{"compound": "spinel Sn2GeN4", "method": "r2SCAN", "computed E_gap [eV]": 1.16}